Q: What does r²SCAN+rVV10 give for C20H20MnN6O10 (P-1)?
A: The electron density of states mass is 5.3 m_e, the effective density of conduction states at 300 K is 3.1e+20 per cm³, the distance to the next conduction band of its spin is 0.01 eV, the distance to the conduction bottom of the other spin is 0.00 eV, the hole density of states mass is 11 m_e and the effective density of valence states at 300 K is 8.6e+20 per cm³.